DFT results

| Compound | Space group | Case | Theory | Result | experiment |
|---|---|---|---|---|---|
| scandium orthoaluminate (ScAlO$_3$) | R-3 | - | DFT-r2SCAN | unit-cell edge length a 5.035 Å; lattice constant c 13.76 Å; mass density 3.956 g/cm³; average nearest-neighbor distance 1.919 Å; min. internuclear distance 1.890 Å | ScAlO3 (perovskite, Pnma): density = 4.28 g/cm³ |
| In4B4N4AsP3 | P3m1 | - | DFT-PBEsol | cell volume per atom 14.0 A^3/atom | - |
| 3R-indium(II) selenide | - | ultrathin sheet, layer count 3 | DFT (LDA) | effective mass of electrons 0.13 m_0 | - |
| Br$_3$CdClMn | - | ultrathin sheet | WC | net spin moment 0.83 μ_B/atom | - |